Crystal	Space group	System	Theory	Remark	Vacancy-induced change in total magnetic moment [Bohr magnetons]
Ho₃GeSi₄	No. 190	neutral Si vacancy	PBEsol	4f moments left out	0.00
lutetium stannate (Lu₂Sn₂O₇)	No. 227	neutral O vacancy	r²SCANh	-	0.00
NaTi₂As₃O₁₂	No. 167	neutral O vacancy	r2SCAN	-	0.00
Y2FeCrO6	P21/c	neutral O vacancy	r2SCAN	-	-2
Sc5Co2In4	Pbam	neutral Sc vacancy	r2SCAN	-	0.99
Nb5Pt3	Cmmm	neutral Nb vacancy	r2SCAN	-	0.00
kesterite-type copper zinc tin selenide	-	neutral Zn vacancy	r2SCAN	-	0.00
cubic quadruple perovskite Mn₇BiO₁₂	-	neutral O vacancy	r2SCAN	-	2
Cu₂AgAsTe₄	No. 121	neutral Te vacancy	r²SCAN+rVV10	-	0.00
calcium manganate (CaMnO₃)	No. 148	neutral O vacancy	r2SCAN	-	0.00
In₂NbTi₃N₂	No. 156	neutral In vacancy	LDA	-	0.00
SrLaZnRuO6	P21	neutral O vacancy	r2SCAN	-	0.30